1. TiPdGe (P-62m): HSE06 formation energy from the elements -0.80 eV/atom
2. HfZrSnSe6 (R3): BEEF-vdW formation energy from the elements -0.95 eV/atom
3. Nb3ZrS5Te3 (P3m1): BEEF-vdW formation energy from the elements -0.89 eV/atom
4. Bi2S3 (C2/m): TM (remark: doubtful: it includes the strain energy of another functional's geometry) formation energy from the elements -0.45 eV/atom; vs expt.: Bi2S3 (bismuthinite, Pnma): formation enthalpy -143.1 kJ/mol
5. TaSi4GeC4 (Cm): r2SCAN formation energy from the elements 0.08 eV/atom
6. PtPdAl2 (Fm-3m): LDA formation energy from the elements -0.99 eV/atom
7. AgCuAsO4 (I-4): HSE06 (remark: doubtful: it relaxed to a cell whose proportions differ from the given one's by over 8%) formation energy from the elements -0.89 eV/atom
8. Sr2GeO4 (Ama2): LDA (remark: doubtful: it includes the strain energy of another functional's geometry) formation energy from the elements -2.79 eV/atom